Computed values

With DFT (PBEsol), we obtain for Ir2NiRu3 (P3m1) an elastic modulus C33 of 600.5 GPa, an elastic modulus C44 of 117.8 GPa, a Hill-averaged Poisson ratio of 0.294, a longitudinal sound speed in the polycrystalline material of 5.933 km s⁻¹, an aggregate shear-wave velocity VS of 3.204 km s⁻¹ and an elastic Debye temperature θD of 450.6 K.
Calculations on BaPt2Cu3 (P6/mmm) with DFT (r2SCAN) yield an elastic modulus C33 of 222.6 GPa, an elastic modulus C44 of 55.68 GPa, a Hill-averaged Poisson ratio of 0.326, a longitudinal sound speed in the polycrystalline material of 3.909 km s⁻¹, an aggregate shear-wave velocity VS of 1.987 km s⁻¹ and an elastic Debye temperature θD of 253.6 K.
With DFT (PBEsol), we obtain for Pd3Sc2Y (P4/mmm) an elastic modulus C33 of 169.3 GPa, an elastic modulus C44 of 39.38 GPa, a Hill-averaged Poisson ratio of 0.349, a longitudinal sound speed in the polycrystalline material of 4.708 km s⁻¹, an aggregate shear-wave velocity VS of 2.265 km s⁻¹ and an elastic Debye temperature θD of 286.6 K.
Calculations on ZrTiSi (I4/mmm) with DFT (PBEsol) yield an elastic modulus C33 of 302.5 GPa, an elastic modulus C44 of 90.11 GPa and a Hill-averaged Poisson ratio of 0.288.
With DFT (PBEsol), we obtain for AlCu2IrSc4 (R-3m) an elastic modulus C33 of 202.9 GPa, an elastic modulus C44 of 43.58 GPa, a Hill-averaged Poisson ratio of 0.307, a longitudinal sound speed in the polycrystalline material of 5.169 km s⁻¹, an aggregate shear-wave velocity VS of 2.726 km s⁻¹ and an elastic Debye temperature θD of 352.1 K.
With DFT (PBEsol), we obtain for CoGe2PdSi2 (R3m) an elastic modulus C33 of 180.7 GPa, an elastic modulus C44 of 36.28 GPa, a Hill-averaged Poisson ratio of 0.387, a longitudinal sound speed in the polycrystalline material of 5.292 km s⁻¹, an aggregate shear-wave velocity VS of 2.275 km s⁻¹ and an elastic Debye temperature θD of 310.0 K.
With DFT (PBEsol), we obtain for PdAu4Ag3 (I4/mmm) an elastic modulus C33 of 185.1 GPa, an elastic modulus C44 of 53.91 GPa, a Hill-averaged Poisson ratio of 0.393, a longitudinal sound speed in the polycrystalline material of 3.654 km s⁻¹, an aggregate shear-wave velocity VS of 1.533 km s⁻¹ and an elastic Debye temperature θD of 202.8 K.
With DFT (PBEsol), we obtain for BCrZr (P4/nmm) an elastic modulus C33 of 335.0 GPa, an elastic modulus C44 of 150.6 GPa and a Hill-averaged Poisson ratio of 0.293.
With DFT (PBEsol), we obtain for KNaTeBr6 (P312) an elastic modulus C33 of 9.30 GPa, an elastic modulus C44 of 4.64 GPa, a Hill-averaged Poisson ratio of 0.346, a longitudinal sound speed in the polycrystalline material of 2.000 km s⁻¹, an aggregate shear-wave velocity VS of 0.971 km s⁻¹ and an elastic Debye temperature θD of 98.36 K.
Calculations on Ca4In3Mg (R-3m) with DFT (r2SCAN) yield an elastic modulus C33 of 87.73 GPa, an elastic modulus C44 of 19.56 GPa, a Hill-averaged Poisson ratio of 0.234, a longitudinal sound speed in the polycrystalline material of 4.141 km s⁻¹, an aggregate shear-wave velocity VS of 2.441 km s⁻¹ and an elastic Debye temperature θD of 262.9 K.
With DFT (PBEsol), we obtain for Y3Ag2In (P4/mmm) an elastic modulus C33 of 98.12 GPa, an elastic modulus C44 of 41.04 GPa, a Hill-averaged Poisson ratio of 0.319, a longitudinal sound speed in the polycrystalline material of 3.996 km s⁻¹, an aggregate shear-wave velocity VS of 2.059 km s⁻¹ and an elastic Debye temperature θD of 238.4 K.
Calculations on Ca2RaSb2 (P-3m1) with N12 yield an elastic modulus C33 of 42.78 GPa, an elastic modulus C44 of 22.03 GPa, a Hill-averaged Poisson ratio of 0.265, a longitudinal sound speed in the polycrystalline material of 3.332 km s⁻¹, an aggregate shear-wave velocity VS of 1.885 km s⁻¹ and an elastic Debye temperature θD of 183.5 K.
With DFT (PBEsol), we obtain for Hf4NbC5 (I4/m) an elastic modulus C33 of 572.0 GPa, an elastic modulus C44 of 184.5 GPa, a Hill-averaged Poisson ratio of 0.195, a longitudinal sound speed in the polycrystalline material of 6.662 km s⁻¹, an aggregate shear-wave velocity VS of 4.103 km s⁻¹ and an elastic Debye temperature θD of 589.6 K.
Calculations on B2Pd3 (R-3c) with DFT (r2SCAN) yield an elastic modulus C33 of 218.5 GPa, an elastic modulus C44 of 106.0 GPa, a Hill-averaged Poisson ratio of 0.358, a longitudinal sound speed in the polycrystalline material of 5.351 km s⁻¹, an aggregate shear-wave velocity VS of 2.514 km s⁻¹ and an elastic Debye temperature θD of 368.9 K.
Calculations on CaGe2N4Zn (I-4) with DFT (PBEsol) yield an elastic modulus C33 of 125.3 GPa, an elastic modulus C44 of 102.0 GPa, a highest phonon frequency at q = 0 for the cell used in the calculation of 752.0 cm-1, a Hill-averaged Poisson ratio of 0.324, a longitudinal sound speed in the polycrystalline material of 6.414 km s⁻¹ and an aggregate shear-wave velocity VS of 3.275 km s⁻¹.
With DFT (PBEsol), we obtain for S4ScY4 (I4/m) an elastic modulus C33 of 223.4 GPa, an elastic modulus C44 of 29.22 GPa, a Hill-averaged Poisson ratio of 0.281, a longitudinal sound speed in the polycrystalline material of 5.739 km s⁻¹, an aggregate shear-wave velocity VS of 3.167 km s⁻¹ and an elastic Debye temperature θD of 378.8 K.